{"formula": "Ga₄Hg₂Y₃Ge₂", "sg": "P3̄m1, no. 164", "xc": "r2SCAN", "net magnetization [μB/atom]": 0.00}
{"formula": "CeTiO4", "sg": "I41/a", "xc": "r²SCAN+U", "volume per atom [Å^3/atom]": 12.3}